{"compound": "platinum diselenide", "system": "ultrathin sheet, biaxially strained in plane by +1.5%", "method": "GGA-PBE", "ionization energy [eV]": 5.70}
{"compound": "BaCaHf2O6", "space_group": "P4mm", "method": "GGA-PBE", "electron effective mass [electron masses]": 0.56}
{"compound": "TaNbCN", "space_group": "R3m", "method": "rVV10", "calculated band gap [eV]": 0.00}
{"compound": "Mg6HgTe7", "space_group": "R3m", "system": "on the lattice of Cd6HgTe7", "method": "GGA-PBE", "mean distance to the nearest neighbour [Å]": 2.864, "mean distance from the Mg site to its 4 nearest neighbours [Å]": 2.863}